Simulation summary

r2SCAN meta-GGA predicts that F on O's site in wurtzite ZnO (space group P63mc) (charge +1) (remark: such values missed their lab check, which had only other elements) has a Zn 2p binding-energy shift from the defect-free crystal in the initial-state approximation (average of 4 atoms 2.2 Å from the defect center) of 0.93 eV.
r2SCAN meta-GGA predicts that magnesium at the zinc position adjacent to a gallium-site vacancy in InGaZnO4 (IGZO) (space group No. 10) (ordered rows of gallium and zinc, defect charge -3) (remark: such values missed their lab check, which had only other elements) has a Zn 2p EB(defective) − EB(pristine) in the initial-state picture for an atom 2.7 Å from the defect centre of -1.31 eV, an initial-state Ga 2p core-level binding-energy shift relative to the perfect crystal (single atom 2.8 Å from the defect center, lower value of the 2 inequivalent sites at that distance) of -1.45 eV, a Ga 2p BE shift vs. defect-free bulk in the initial-state approximation (single atom 2.8 Å from the defect centre, higher-valued of 2 environments at this distance) of -1.21 eV, a Zn 2p EB(defective) − EB(pristine) in the initial-state picture for an atom 2.8 Å from the defect centre of -1.16 eV, a Zn 2p binding-energy shift from the defect-free crystal in the initial-state approximation (average of 2 atoms 3.6 Å from the defect center) of -1.12 eV and a Zn 2p EB(defective) − EB(pristine) in the initial-state picture for an atom 4.3 Å from the defect centre of -1.09 eV.